{"formula": "BaMg2O3", "sg": "Immm, No. 71", "case": "temperature: 900, carriers: electrons, doping: 19", "xc": "DFT-r2SCAN", "longitudinal modulus, as AMSET was given it [GPa]": 208}
{"formula": "Bi2OS2", "sg": "P4/nmm, No. 129", "case": "temperature: 300, carriers: electrons, doping: 19", "xc": "strained cells' stresses (r2SCAN+rVV10)", "longitudinal modulus, as AMSET was given it [GPa]": 113}